Calculated properties

We ran ωB97X-D3(BJ) on gaseous Co(CH3O)Cp and found that its dipole moment is 1.28 D.
We ran ωB97M-V without VV10//ωB97X-D3(BJ) on gaseous GaCl3(NHMe2) (name: trichloro(dimethylamine)gallium) and found that its dipole moment is 6.54 D.